Simulation summary

Crystal; Symmetry; System; Method; Remark; Result
MnPt3O8; R-3m; sheet, 1 layer; PBEsol+DMFT; not the ground state; "largest long-lived d-shell local moment in the paramagnetic state 3.007 μ_B; max. d-shell μ_inst 3.192 μ_B"
Hf4TiN5; I4/m; (100) surface, 3.5 Å film; HSE06; doubtful: it includes the strain energy of another functional's geometry; surface energy γ 1.98 J m⁻²
Co4Ga3Zn (10-10); R-3m; 5.8 Å slab; HSE06; -; computed energy gap 0.00 eV
AcCuO6Te; P312; -; PBEsol; without LO-TO splitting; highest optical phonon frequency at Γ 681 1/cm